Computed values

vdW-DF2 gives ZnGa3Y4 in Imm2 a DOS within ~0.2 eV of E_F of 0.777 states/eV per atom.
PBEsol predicts that In3AlPNSb2 in Pm has a transverse sound velocity v_t of the polycrystalline aggregate of 2.141 km s⁻¹ and a Θ_D (elastic) of 245.4 K.
DD-RSH-CAM predicts that InBr3 in C2/m has a theoretical E_g of 5.13 eV.
rVV10 gives CoAsO4 in C2/m (at 4 GPa) a frequency of the lowest Γ-point optical mode (negative values denote imaginary frequencies) of 216.9 1/cm.
RPA@r2SCAN gives BaCdO2 in R-3m a heat of formation of -1.95 eV per atom.
LDA gives CaZn2SeO6 in R3 (remark: doubtful: it includes the strain energy of another functional's geometry) a heat of formation of -1.73 eV per atom.
PBEsol predicts that Ag2CdGeTe2Se2 in C2 (remark: without LO-TO splitting) has a highest optical phonon frequency at Γ of 248 1/cm.
r2SCAN predicts that In4N2PAs in R3m has a heat of formation of -0.01 eV per atom.
MS-B86bl gives Ca2Al2S5 in Ima2 an electron effective mass of 0.43 mₑ.
HSE06 gives Ba3SeTe2 in P-3m1 a theoretical E_g of 2.29 eV.
PBEsol gives PtNi3Ge2Si2 in Amm2 an electron-phonon resistivity at 300 K of 15.5 μΩ cm.
MACE-MPA-0 (machine-learned potential) predicts that MgCa3O4 in P-43m has a frequency of the lowest Γ-point optical mode (negative values denote imaginary frequencies) of 164.0 1/cm.
PET-OMat-S (machine-learned potential) predicts that MgZn2O3 in I-4m2 (+1% biaxial strain in the (001) plane) has a mean atomic volume of 12.4 Å3/atom.
HSE06 predicts that ZrTa2N in P4/nmm has a heat of formation of -0.92 eV per atom.
PBEsol gives Mn5Ni in P-62m an elastic modulus C33 of 567.4 GPa, an elastic modulus C44 of 134.0 GPa, a Poisson's ratio (Voigt–Reuss–Hill average) of 0.310, a longitudinal sound velocity v_l (polycrystalline) of 7.305 km s⁻¹, a transverse sound velocity v_t of the polycrystalline aggregate of 3.835 km s⁻¹ and a Θ_D (elastic) of 587.6 K.
PBEsol+DMFT gives Cs2KRhH6 in Fm-3m a highest long-lived on-site d-electron moment in the paramagnetic (PM) phase of 0.000 μB and a largest instantaneous d-electron local moment of 1.057 μB.